DFT results

- tetragonal BaAl2HfO6 in P4/mmm: MACE-MPA-0+D3(BJ) (machine-learned potential) minimum optical phonon frequency ω_min at the Γ point (imaginary modes negative) -179.6 cm⁻¹